Calculated properties

At the Boltzmann equation in r2SCAN level, Ba6V4SeS15 [Cc, no. 9] shows a wave-like tunneling fraction of the lattice thermal conductivity at 300 K calculated with r2SCAN of 63 %, a max-to-min anisotropy ratio of the phonon thermal conductivity at 300 K from r²SCAN BTE calculations of 1.14, a κ_lat along the lowest-conductivity axis (T = 300 K, BTE, r²SCAN) of 0.29 W/mK, a mode-averaged phonon linewidth normalized by frequency at 300 K with the r2SCAN meta-GGA of 4.4 % and a BTE-calculated mean phonon thermal conductivity κ_ph at 300 K using the r²SCAN functional of 0.31 W/mK.

At the r2SCAN+U level, CaThV2O8 [I-4, no. 82] shows a ΔE_f of -3.14 eV per atom.

At the r2SCAN, intrinsic part, bands filled at 300 K level, L11 PtAg shows a σ_SH (r2SCAN) of 715 ħ/e S/cm and an unconventional spin Hall conductivity (r²SCAN, spin polarisation along the spin flow) of 293 ħ/e S/cm.

According to r2SCAN+U, NiGe2SiO7 [P2_1, no. 4] has a ΔE_f of -2.08 eV per atom.